First-principles data

* Na2ThP2 (P-3m1), (10-11) surface, 10.1 Å film: r2SCAN+D4+SOC electron affinity 2.0 eV
* manganese sulfide (MnS2), 2D slab: TM electron affinity 5.6 eV
* orthorhombic Sc2S2Se (Immm, orthorhombic), (100)-oriented surface, 7.4 Å thin film: HSE electron affinity 3.6 eV
* tetragonal SiSe2 (P-4m2, tetragonal), 2D slab, 3 layers thick: rVV10 electron affinity 4.2 eV